Calculated properties

Formula, Symmetry, Case, Functional, Remark, net magnetization [μB/atom]
FeCo2NiB4, Amm2, -, r2SCAN meta-GGA, -, 0.09
Cr4CAsP, P-62m, -, DFT (PBE), -, 0.00
MnFeNi2, I-4m2, "biaxially strained by +3.6% in the (001) plane, cell otherwise fixed", DFT (PBEsol), not the ground state, 1.85
Cr2Fe2Ni, Fmm2, -, DFT (PBE), -, 0.90